First-principles data

InGa2Se3 (space group Cm) was studied in r²SCAN, where its volume per atom equals 27 Å3/atom.